Simulation summary

Crystal, Case, Functional, Remark, Reaction barrier referenced to the separately adsorbed reactants [eV]
elementary step SiCH₃(ads) + H(ads) → CH₄(ads) + Si(ads) on Ru(0001), -, optB88-vdW//rev-vdW-DF2, "the same calculation in rev-vdW-DF2 missed its lab check; only an estimate, as no saddle converged", 2.23
reaction Mo(C6H6)2* + O* → Mo(cyclo[CCHCHCHCHCH])(C6H6)* + OH* on Mo(110) precovered with 4.6 O per nm², 1.75 nm² cell, RPBE//rev-vdW-DF2, -, 1.60